Computed values

formula	case	theory	remark	site fraction with stable q = +1 [%]
amorphous indium gallium zinc oxide (In:Ga:Zn = 5:1:3 in atomic ratio) with interstitial hydrogen	over 24 sampled electron-trap-capable sites, EC − EF = 0 eV	HSE	a learned potential made the glass	100